Computed values

trigonal Na2Se3Sn2 in P-3m1
functional: r2SCAN+rVV10
energy of formation: -0.66 eV per atom

rhombohedral B2MoP4 in R3m
functional: HSE06 with spin-orbit coupling
theoretical band gap: 1.09 eV

orthorhombic Ni4PSi in Pmc2_1
functional: DFT (r2SCAN)
net moment: 0.00 μB per atom

PbSb2F12 in Pa-3
functional: hybrid DFT (HSE06)
theoretical least direct gap: 6.78 eV

Pb4Ta2O9 in P3
functional: DFT (r2SCAN)
volume: 15.6 Å³ per atom

orthorhombic CoErGa2 (010) surface in Cmcm
functional: RPBE
adsorption energy of C by RPBE: 2.50 eV

half-Heusler LuPtSb in F-43m
functional: DFT (r2SCAN)
volume: 22.8 Å³ per atom

trigonal Os4YZr (0001) surface in P-3m1
functional: DFT (PBE)
surface energy: 2.15 J/m²

rhombohedral KIO3 (potassium iodate) in R3c
functional: DFT (r2SCAN)
energy of formation: -1.03 eV per atom
lab value: KIO3 (P1): formation enthalpy -501.4 kJ/mol (298 K)

triclinic Re4Se5Te3 in P1, H_{i} center
functional: the study of a defect (r2SCAN+rVV10, against HSE06's band edges)
defect's formation energy in mid-gap, under the growth that favours it: 1.86 eV

AcGaSi in I41md
functional: DFT (r2SCAN)
energy above competing phases: -28 meV/atom
states at Fermi level: 0.28 per eV per atom

tetragonal BiCr2LiO8 in I-4
functional: r2SCAN+rVV10
energy of formation: -1.82 eV per atom

K3Lu2Cu3S6 in C2/m
functional: DFT (r2SCAN)
energy of formation: -1.46 eV per atom

tetragonal AlK5S4 in I-4
functional: DFT (r2SCAN)
volume: 31.5 Å³ per atom

CaRhSi in P21/c, (100) surface
functional: DFT (r2SCAN)
work function: 2.69 eV

monoclinic GeTeU in P2_1/m
functional: DFT (r2SCAN)
net moment: 0.00 μB per atom